{"compound": "cubic perovskite lead hafnate", "method": "PBE", "isotropic shear modulus μ (Hill approximation) [GPa]": 86.03, "Young's modulus (Voigt–Reuss–Hill average) [GPa]": 219.7, "C11 [GPa]": 314.2, "C12 [GPa]": 89.32, "C44 [GPa]": 71.85}
{"compound": "Cd₆Se₅Te", "space_group": "P3m1", "method": "SevenNet-0 (machine-learned potential)", "isotropic shear modulus μ (Hill approximation) [GPa]": 11.44, "Young's modulus (Voigt–Reuss–Hill average) [GPa]": 31.45, "C11 [GPa]": 56.81, "C12 [GPa]": 35.90, "C13 [GPa]": 31.20, "C33 [GPa]": 65.61}
{"compound": "ordered Hg₀.₅Zn₀.₅Se", "space_group": "P3m1", "method": "PBEsol", "remark": "doubtful", "isotropic shear modulus μ (Hill approximation) [GPa]": 18.22, "Young's modulus (Voigt–Reuss–Hill average) [GPa]": 49.28, "C11 [GPa]": 75.98, "C12 [GPa]": 45.05, "C13 [GPa]": 38.95, "C33 [GPa]": 106.5}
{"compound": "In₅Al₂PAs₆", "space_group": "Imm2", "method": "PET-OMat-S+D3(BJ) (machine-learned potential)", "isotropic shear modulus μ (Hill approximation) [GPa]": 29.21, "Young's modulus (Voigt–Reuss–Hill average) [GPa]": 75.40, "νH": 0.290, "theoretical Vickers hardness (Hv, empirical model) [GPa]": 4.411, "longitudinal sound speed in the polycrystalline material [km s⁻¹]": 4.452, "vt (polycrystal) [km s⁻¹]": 2.420}
{"compound": "TiAlO₃", "space_group": "R3c", "method": "MACE-MPA-0 (machine-learned potential)", "isotropic shear modulus μ (Hill approximation) [GPa]": 81.20, "Young's modulus (Voigt–Reuss–Hill average) [GPa]": 214.2, "C11 [GPa]": 355.0, "C12 [GPa]": 187.1, "C13 [GPa]": 118.8, "C33 [GPa]": 261.1}
{"compound": "B3 titanium carbide", "method": "LDA", "isotropic shear modulus μ (Hill approximation) [GPa]": 32.74, "Young's modulus (Voigt–Reuss–Hill average) [GPa]": 92.64, "C11 [GPa]": 200.6, "C12 [GPa]": 171.6, "C44 [GPa]": 55.98, "expt.": "TiC (NaCl type, Fm-3m): Young's modulus = 451 GPa (298 K); TiC (cubic, Fm-3m): shear modulus = 182 GPa (polycrystal, 293 K)"}
{"compound": "Ba₂PbSnO₆", "space_group": "Fm-3m", "method": "RPBE", "remark": "doubtful", "isotropic shear modulus μ (Hill approximation) [GPa]": 66.47, "Young's modulus (Voigt–Reuss–Hill average) [GPa]": 161.4, "C11 [GPa]": 194.8, "C12 [GPa]": 43.58, "C44 [GPa]": 61.00, "νH": 0.214}
{"compound": "Mn₅Co₃N₂", "space_group": "Pmm2", "method": "PET-OMat-S (machine-learned potential)", "isotropic shear modulus μ (Hill approximation) [GPa]": 78.80, "Young's modulus (Voigt–Reuss–Hill average) [GPa]": 199.1}